First-principles data

crystal  symmetry  case  theory  result
ZnCa4O5  I4/m, No. 87  -  HSE06 hybrid DFT  calculated band-gap energy 4.81 eV
IrAg32O16N15S8  P1, No. 1  -  r²SCANh  calculated band-gap energy 1.77 eV
LiTaO2  P-6m2  -  HSE06 hybrid DFT  calculated band-gap energy 2.63 eV
Ni5Nb2Si3P3S2 (0001) surface  P3m1, No. 156  slab: large  RPBE  ΔE_C (RPBE) 4.88 eV; RPBE E_ad(CH3) 0.54 eV; ΔE_C* − ΔE_CH3* from RPBE 4.34 eV
Zr2Lu2CsN5  R-3m, No. 166  -  r2SCAN meta-GGA  total magnetic moment per atom 0.00 μB/atom
Nd2La4O9  C2/m, No. 12  -  r2SCAN meta-GGA  ΔH_f -3.65 eV atom⁻¹
Ti4VN5  C2/m  -  r2SCAN meta-GGA  B_0 285 GPa
BiAl4Mn5  P4/nmm, No. 129  -  r2SCAN meta-GGA  volume 16.3 Å^3/atom